Calculated properties

crystal, system, functional, remark, shortest axis of the pseudocubic unit cell [Å], intermediate pseudocubic lattice parameter [Å], "max(apc, bpc, cpc) [Å]"
tetragonal (P42/nmc) ZrO2 with Sn on 18.8% of the cation sites, "stress-free, one quasi-random Zr26Sn6O64 cell", DFT-PBEsol, not checked against measurements, 5.079, 5.081, 5.237
antipolar o-ZrO2 (Pbca) with Ce substituted at 18.8% of the cation sites, "no applied stress, one SQS realization with cell contents Zr26Ce6O64", DFT-PBEsol, -, 5.118, 5.151, 5.290
non-polar orthorhombic HfO2 (space group Pbcn), "pinned to the (101) surface mesh of the polar phase at +1% biaxial strain, own lowest-energy film orientation", DFT-r2SCAN, not checked against measurements, 5.080, 5.134, 5.555
Ce-substituted HfO2 with the tetragonal P42/nmc structure and an Ce cation fraction of 12.5%, "on a (001) polar-phase template at +2% epitaxial strain, in its own energetically favored orientation, one Hf28Ce4O64 quasirandom configuration", DFT-r2SCAN, "not checked against measurements; the tetragonal cell is distorted, and is tetragonal only on average", 5.164, 5.187, 5.395
"antipolar orthorhombic (Pbca) HfO2 doped with 3.12 cat.% Mg, charge-compensated by oxygen vacancies on 1.56% of the O sites", "on a (001) polar-phase template at +3% epitaxial strain, in its own energetically favored orientation, one Hf31MgO63 quasirandom configuration", DFT (LDA), not checked against measurements, 4.831, 5.124, 5.329
"Y-doped m-Hf0.5Zr0.5O2 (P21/c), 12.5 cat% Y, with 3.12% compensating O vacancies", "on a (001) polar-phase template at -2% epitaxial strain, in its own energetically favored orientation, one Hf14Zr14Y4O62 quasirandom configuration", DFT-PBEsol, not checked against measurements, 4.971, 5.141, 5.397
tetragonal (P42/nmc) HfO2 with Y on 6.25% of the cation sites and Nb on 6.25% of the cation sites, "clamped to the polar phase's (001) plane at -2% biaxial strain, in its own lowest orientation, one quasi-random Hf28Y2Nb2O64 cell", DFT-PBEsol, "not checked against measurements; the tetragonal cell is distorted, and is tetragonal only on average", 4.929, 5.131, 5.249
"P42/nmc-phase HfO2 whose cation sites are 18.8% Sm and whose O sites are 4.69% vacant, the vacancies compensating the dopant", "no applied stress, one SQS realization with cell contents Hf26Sm6O61", DFT (LDA), "not checked against measurements; the tetragonal cell is distorted, and is tetragonal only on average; nearer to cubic than to tetragonal", 5.092, 5.093, 5.095
"tetragonal (P42/nmc) HfO2 with La on 6.25% of the cation sites, Y on 6.25% of the cation sites and compensating vacancies on 3.12% of the O sites", "stress-free, one quasi-random Hf28La2Y2O62 cell", DFT-r2SCAN, "not checked against measurements; the tetragonal cell is distorted, and is tetragonal only on average", 5.129, 5.130, 5.183
"calcium and tantalum co-doped ZrO2, monoclinic P21/c polymorph, 3.12% and 6.25% of cation sites respectively", "no applied stress, one SQS realization with cell contents Zr29Ta2CaO64", DFT-r2SCAN, not checked against measurements, 5.149, 5.222, 5.326
"La-doped m-ZrO2 (P21/c), 6.25 cat% La, with 1.56% compensating O vacancies", "no applied stress, one SQS realization with cell contents Zr30La2O63", DFT-HSE06, not checked against measurements, 5.177, 5.237, 5.347
"antipolar orthorhombic (Pbca) ZrO2 doped with 3.12 cat.% Ba, charge-compensated by oxygen vacancies on 1.56% of the O sites", "on a (111) polar-phase template at -2% epitaxial strain, in its own energetically favored orientation, one Zr31BaO63 quasirandom configuration", DFT (LDA), not checked against measurements, 4.964, 5.031, 5.190
"aluminum and tungsten co-doped Hf0.5Zr0.5O2, monoclinic P21/c polymorph, 6.25% and 3.12% of cation sites respectively", "no applied stress, one SQS realization with cell contents Zr15Hf14Al2WO64", DFT (LDA), not checked against measurements, 5.043, 5.115, 5.232
tetragonal (P42/nmc) HfO2 with Gd on 12.5% of the cation sites and compensating vacancies on 3.12% of the O sites, "clamped to the polar phase's (001) plane at -2% biaxial strain, in its own lowest orientation, one quasi-random Hf28Gd4O62 cell", DFT-r2SCAN, "not checked against measurements; the tetragonal cell is distorted, and is tetragonal only on average", 4.976, 5.168, 5.196
antipolar orthorhombic (Pbca) ZrO2 with Y on 6.25% of the cation sites and F on 3.12% of the anion sites, "stress-free, one quasi-random Zr30Y2O62F2 cell", DFT (LDA), not checked against measurements, 5.003, 5.055, 5.225
antipolar o-ZrO2 (Pbca) with Ge substituted at 6.25% of the cation sites, "on a (111) polar-phase template at -2% epitaxial strain, in its own energetically favored orientation, one Zr30Ge2O64 quasirandom configuration", r2SCAN+rVV10, not checked against measurements, 4.994, 5.036, 5.219
"Sm-doped m-ZrO2 (P21/c), 12.5 cat% Sm, with 3.12% compensating O vacancies", "no applied stress, one SQS realization with cell contents Zr28Sm4O62", DFT-r2SCAN, not checked against measurements, 5.209, 5.261, 5.366
"Mg-doped m-Hf0.5Zr0.5O2 (P21/c), 6.25 cat% Mg, with 3.12% compensating O vacancies", "on a (111) polar-phase template at +2% epitaxial strain, in its own energetically favored orientation, one Hf15Zr15Mg2O62 quasirandom configuration", DFT-r2SCAN, not checked against measurements, 4.978, 5.150, 5.299
"Si-substituted HfO2 (monoclinic, P21/c) with a Si cation fraction of 6.25%", "on a (111) polar-phase template at +3% epitaxial strain, in its own energetically favored orientation, one Hf30Si2O64 quasirandom configuration", DFT (LDA), not checked against measurements, 4.906, 5.102, 5.219
polar o-HfO2 with 3.12% of the cations replaced by Ca and 1.56% of the O sites left vacant as compensation, "on a (111) polar-phase template at 0% epitaxial strain, in its own energetically favored orientation, one Hf31CaO63 quasirandom configuration", r2SCAN+rVV10, not checked against measurements, 5.025, 5.063, 5.235
"monoclinic (P21/c) HfO2 with Al on 12.5% of the cation sites and compensating vacancies on 3.12% of the O sites, with the dopants filling adjacent cation planes in turn, normal to the polar phase's a axis", "stress-free, Hf28Al4O62 cell", DFT-PBEsol, not checked against measurements, 5.087, 5.116, 5.221
"Zr-doped monoclinic (P21/c) HfO2 with 75% of the cation sites substituted, the dopants filling adjacent cation planes in turn, normal to the polar phase's c axis", "σ = 0, Zr24Hf8O64 supercell", DFT-r2SCAN, -, 5.145, 5.211, 5.325
"m-phase HfO2 (P21/c), Sn dopant at 6.25% of cation sites, non-charge-compensated O vacancies at 3.12% of O sites", "no applied stress, one SQS realization with cell contents Hf30Sn2O62", DFT-HSE06, not checked against measurements, 5.108, 5.165, 5.312
Ge-doped antipolar o-ZrO2 (Pbca) with Ge on 6.25% of cation sites and 3.12% of O sites vacant without charge compensation, "no applied stress, one SQS realization with cell contents Zr30Ge2O62", DFT-PBEsol, not checked against measurements, 5.013, 5.096, 5.257